Simulation summary

Task: estimate the PBE0-D3(BJ)//ωB97X-D3(BJ) result for the gas-phase dissociative ionization e⁻ + 1-C6H12 → CH2CHCH2CH2 + C2H5⁺ + 2 e⁻ (parent molecule: 1-hexene).
Answer: thermochemical threshold E$_{th}$(0 K) 11.75 eV

Q: What does B2GP-PLYP-D3(BJ)//ωB97X-D3(BJ) give for the gas-phase dissociative ionization e⁻ + PH2(OMe) → PH(OMe)⁺ + H + 2 e⁻ (remark: not checked against measurements)?
A: The thermochemical threshold E$_{th}$(0 K) is 11.03 eV.

Task: estimate the CCSD(T)//ωB97X-D3(BJ) result for ion-pair production in the gas phase (e + BeCl$_2$ → BeCl⁺ + Cl⁻ + e) (remark: not checked against measurements).
Answer: thermochemical threshold E$_{th}$(0 K) 10.72 eV

Q: What does B2GP-PLYP-D3(BJ)//ωB97X-D3(BJ) give for the gas-phase ion-pair formation e⁻ + CMe → C⁻ + CH3⁺ + e⁻ (remark: not checked against measurements)?
A: The thermochemical threshold E$_{th}$(0 K) is 12.20 eV.

Q: What does CCSD(T)//ωB97X-D3(BJ) give for dissociative electron attachment to gas-phase HfF$_2$(OH) yielding F⁻ and HfF(OH) (remark: not checked against measurements)?
A: The thermochemical threshold E$_{th}$(0 K) is 3.19 eV.

Task: estimate the PBE0-D3(BJ)//ωB97X-D3(BJ) result for dissociative electron attachment to gas-phase MoOI$_2$ yielding I⁻ and MoOI (remark: not checked against measurements).
Answer: thermochemical threshold E$_{th}$(0 K) 0.18 eV

Q: What does r2SCAN-D4//ωB97X-D3(BJ) give for the gas-phase ion-pair formation e⁻ + GaMe2(O2CH) → GaMe(O2CH)⁺ + CH3⁻ + e⁻ (remark: not checked against measurements)?
A: The thermochemical threshold E$_{th}$(0 K) is 10.01 eV.

Task: estimate the r2SCAN-D4//ωB97X-D3(BJ) result for gas-phase dissociative attachment (e + AsO$_2$(OH) → OH⁻ + AsO$_2$) (remark: not checked against measurements).
Answer: thermochemical threshold E$_{th}$(0 K) 1.37 eV

Task: estimate the PBE0-D3(BJ)//ωB97X-D3(BJ) result for the gas-phase dissociative ionization e⁻ + HfCp(OMe)3 → Hf(OMe)3 + Cp⁺ + 2 e⁻ (remark: not checked against measurements).
Answer: thermochemical threshold E$_{th}$(0 K) 12.30 eV

Q: What does PBE0-D3(BJ)//ωB97X-D3(BJ) give for the gas-phase dissociative ionization e⁻ + InMe(NH2)2 → InMe(NH2) + NH2⁺ + 2 e⁻ (remark: not checked against measurements)?
A: The thermochemical threshold E$_{th}$(0 K) is 14.10 eV.

Task: estimate the B2GP-PLYP-D3(BJ)//ωB97X-D3(BJ) result for the gas-phase dissociative electron attachment e⁻ + GaCl(NMe2) → GaCl⁻ + NMe2 (remark: not checked against measurements).
Answer: thermochemical threshold E$_{th}$(0 K) 0.75 eV

Q: What does CCSD(T)//ωB97X-D3(BJ) give for the gas-phase dissociative ionization e⁻ + SiCl2(NMe2) → SiCl(NMe2)⁺ + Cl + 2 e⁻ (remark: not checked against measurements)?
A: The thermochemical threshold E$_{th}$(0 K) is 11.20 eV.

Q: What does B2GP-PLYP-D3(BJ)//ωB97X-D3(BJ) give for the gas-phase dissociative ionization e⁻ + Pt(MeCp)Me3 → Pt(MeCp)Me2⁺ + CH3 + 2 e⁻ (remark: not checked against measurements)?
A: The thermochemical threshold E$_{th}$(0 K) is 8.84 eV.

Task: estimate the B2GP-PLYP-D3(BJ)//ωB97X-D3(BJ) result for the gas-phase dissociative ionization e⁻ + Ta(NtBu)(NEtMe)2 → Ta(NtBu)(NEtMe) + NEtMe⁺ (rearranged) + 2 e⁻ (remark: not checked against measurements).
Answer: thermochemical threshold E$_{th}$(0 K) 9.12 eV

Q: What does r2SCAN-D4//ωB97X-D3(BJ) give for the gas-phase ion-pair formation e⁻ + GaMe2(SiH3) → GaMe2⁺ + SiH3⁻ + e⁻ (remark: not checked against measurements)?
A: The thermochemical threshold E$_{th}$(0 K) is 7.51 eV.

Task: estimate the ωB97M-V//ωB97X-D3(BJ) result for electron-impact cracking of GeF$_3$Br gas to GeF$_2$Br⁺ + F + 2e⁻ (remark: not checked against measurements).
Answer: thermochemical threshold E$_{th}$(0 K) 14.30 eV

Task: estimate the r2SCAN-D4//ωB97X-D3(BJ) result for the gas-phase dissociative electron attachment e⁻ + GaMe2(OEt) → GaMe2 + OEt⁻ (remark: not checked against measurements).
Answer: thermochemical threshold E$_{th}$(0 K) 2.34 eV

Task: estimate the PBE0-D3(BJ)//ωB97X-D3(BJ) result for the gas-phase dissociative ionization e⁻ + AsMe2 → AsMe + CH3⁺ + 2 e⁻ (remark: not checked against measurements).
Answer: thermochemical threshold E$_{th}$(0 K) 12.52 eV

Task: estimate the ωB97M-V//ωB97X-D3(BJ) result for gas-phase dissociative attachment (e + NbCl$_4$(NCO) → NCO⁻ + NbCl$_4$) (remark: not checked against measurements).
Answer: thermochemical threshold E$_{th}$(0 K) -0.51 eV

Q: What does CCSD(T)//ωB97X-D3(BJ) give for the gas-phase dissociative electron attachment e⁻ + PhCOOH → C7H5O2 (SMILES [O]C(=O)c1ccccc1) + H⁻ (parent molecule: benzoic acid) (remark: not checked against measurements)?
A: The thermochemical threshold E$_{th}$(0 K) is 3.95 eV.

Task: estimate the B2GP-PLYP-D3(BJ)//ωB97X-D3(BJ) result for the gas-phase ion-pair formation e⁻ + ScCl3(NHMe2) → ScCl2(NHMe2)⁺ + Cl⁻ + e⁻ (remark: not checked against measurements).
Answer: thermochemical threshold E$_{th}$(0 K) 7.86 eV

Q: What does PBE0-D3(BJ)//ωB97X-D3(BJ) give for dissociative electron attachment to gas-phase SiClBrI yielding Cl⁻ and SiBrI (remark: not checked against measurements)?
A: The thermochemical threshold E$_{th}$(0 K) is -0.47 eV.

Q: What does ωB97M-V//ωB97X-D3(BJ) give for ion-pair production in the gas phase (e + SiOBr$_2$ → SiOBr⁺ + Br⁻ + e) (remark: not checked against measurements)?
A: The thermochemical threshold E$_{th}$(0 K) is 9.30 eV.

Q: What does B2GP-PLYP-D3(BJ)//ωB97X-D3(BJ) give for the gas-phase DEA reaction GeH$_2$F$_2$ + e⁻ → GeHF$_2$⁻ + H (remark: not checked against measurements)?
A: The thermochemical threshold E$_{th}$(0 K) is 0.92 eV.

Q: What does r2SCAN-D4//ωB97X-D3(BJ) give for the gas-phase dissociative ionization e⁻ + SnMe3(GeH3) → SnMe2(GeH3) + CH3⁺ + 2 e⁻ (remark: not checked against measurements)?
A: The thermochemical threshold E$_{th}$(0 K) is 12.77 eV.

Q: What does r2SCAN-D4//ωB97X-D3(BJ) give for the gas-phase dissociative electron attachment e⁻ + Zn(SiMe3)2 → Zn(SiMe3)⁻ + SiMe3 (remark: not checked against measurements)?
A: The thermochemical threshold E$_{th}$(0 K) is 1.78 eV.

Q: What does B2GP-PLYP-D3(BJ)//ωB97X-D3(BJ) give for the gas-phase ion-pair formation e⁻ + tBu-amd → CH3CNC(CH3)3⁺ + NtBu⁻ + e⁻ (parent molecule: the neutral radical of the N,N'-di-tert-butylacetamidinato ligand) (remark: not checked against measurements)?
A: The thermochemical threshold E$_{th}$(0 K) is 7.93 eV.

Task: estimate the r2SCAN-D4//ωB97X-D3(BJ) result for the gas-phase dissociative electron attachment e⁻ + InMe(OMe) → In(OMe) + CH3⁻ (remark: not checked against measurements).
Answer: thermochemical threshold E$_{th}$(0 K) 0.77 eV

Q: What does CCSD(T)//ωB97X-D3(BJ) give for the electron-induced loss of a singly charged bromine cation from gas-phase SnHBr$_2$ leaving neutral SnHBr and 2 free electrons (remark: not checked against measurements)?
A: The thermochemical threshold E$_{th}$(0 K) is 13.53 eV.

Q: What does r2SCAN-D4//ωB97X-D3(BJ) give for the gas-phase ion-pair formation e⁻ + Hf(EtCp)(NMe2) → Hf(EtCp)⁺ + NMe2⁻ + e⁻ (remark: not checked against measurements; a ground state's spin is unsure)?
A: The thermochemical threshold E$_{th}$(0 K) is 9.09 eV.

Q: What does CCSD(T)//ωB97X-D3(BJ) give for the gas-phase dissociative ionization e⁻ + GeHMeCl → GeMeCl + H⁺ + 2 e⁻ (remark: not checked against measurements)?
A: The thermochemical threshold E$_{th}$(0 K) is 15.44 eV.

Task: estimate the PBE0-D3(BJ)//ωB97X-D3(BJ) result for the gas-phase ion-pair formation e⁻ + Si(OH)2(OEt) → Si(OH)2⁺ + OEt⁻ + e⁻ (remark: not checked against measurements).
Answer: thermochemical threshold E$_{th}$(0 K) 10.27 eV